We ran DD-RSH-CAM on As substituting for S (As_S) in NaBaAgSnS4 [I-4] (x_As = 6.25%) and found that its calculated gap between filled and empty levels is 1.536 eV, its net spin moment of the cell is 1 μB and its largest spin moment on one atom is 0.330 μB.
We ran sX-LDA on Nb substituting for Cr (Nb_Cr) in MgCoCrS4 [Imma] (substituted fraction x = 1/4) and found that its calculated gap between filled and empty levels is 0.000 eV, its net spin moment of the cell is 11 μB and its largest spin moment on one atom is 3.528 μB.
We ran mTASK on a neutral O vacancy (site 3 of 8) in Ag2Te3Mo3O16 [C2] (24-atom cell) and found that its calculated gap between filled and empty levels is 1.141 eV.
We ran HISS on a neutral vacancy on the Ra sublattice (V_Ra) in Ra2LaOsO6 [Fm-3m] (30 atoms per supercell) (remark: not the ground state) and found that its calculated gap between filled and empty levels is 0.675 eV, its net spin moment of the cell is 7 μB and its largest spin moment on one atom is 1.761 μB.
We ran r²SCAN on Re substituting for Hg (Re_Hg) in cinnabar-type HgSe (substituted fraction x = 1/12) (remark: doubtful: the moment doesn't fit the electron count, so bands are partly filled on this k-mesh) and found that its calculated gap between filled and empty levels is 0.000 eV.
We ran OFR2 on antiperovskite Ca3SnO [Pm-3m] and found that its calculated gap between filled and empty levels is 0.132 eV.
When Cl substituting for Se (Cl_Se) in ordered Cd0.25Hg0.75Se [I-42m] (substituted fraction x = 1/16) is calculated with GGA-PBEsol, the calculated gap between filled and empty levels is 0.000 eV.
We ran PBE0 on a neutral vacancy on the F sublattice (v_F) in NaSrVF6 [P312] (27 atoms per supercell) and found that its calculated gap between filled and empty levels is 1.082 eV, its net spin moment of the cell is 7 μB and its largest spin moment on one atom is 2.300 μB.
When Au substituting for Mg (Au_Mg) (site 2 of 2) in clinoenstatite-type MgGeO3 (x_Au = 12.5%) is calculated with r²SCAN, the calculated gap between filled and empty levels is 0.865 eV.
When Hf substituting for W (Hf_W) in WGa4 [Im-3m] (substituted fraction x = 1/5) is calculated with HSE, the calculated gap between filled and empty levels is 0.000 eV.
When La3MoO6 [R-3] is calculated with HSE (remark: not the ground state), the calculated gap between filled and empty levels is 2.548 eV and the largest spin moment on one atom is 2.051 μB.
When Bi substituting for As (Bi_As) in Ag3AsS4 [Pmn2_1] (x_Bi = 25%) is calculated with MVS, the calculated gap between filled and empty levels is 0.750 eV.
When In substituting for S (In_S) (site 1 of 3) in HfS3 [P2_1/m] (x_In = 8.33%) is calculated with HSE, the calculated gap between filled and empty levels is 0.000 eV.
When In7P2Sb5 [Cm] is calculated with WC, the calculated gap between filled and empty levels is 0.000 eV.
When Mn substituting for Sb (Mn_Sb) (site 4 of 4) in Sb4Te3 [R-3m] (x_Mn = 3.12%) is calculated with rVV10 (remark: doubtful: the moment doesn't fit the electron count, so bands are partly filled on this k-mesh), the calculated gap between filled and empty levels is 0.000 eV.
We ran rVV10 on V substituting for Ti in TiGeSe6 [P-1] (1 in 4) and found that its calculated gap between filled and empty levels is 0.039 eV.